First-principles data

HfO2: monoclinic HfO2 with 2 C and 1 N added, and 1 O removed, in charge state +1, structure 4e1270 by r2SCAN → energy from the start -2.13 eV